Computed values

Within DFT-r2SCAN, YPt4Zn (F-43m) is found to have a principal component of the electric field gradient at the platinum site of -27.4 ×10²¹ V/m² and a η of the EFG at Pt of 0.00.